Calculated properties

compound & space group & functional & calculated bandgap energy [eV] \\
\hline
rhombohedral AlBAs2 & R3m & GW (G0W0@PBEsol) & 0.99 \\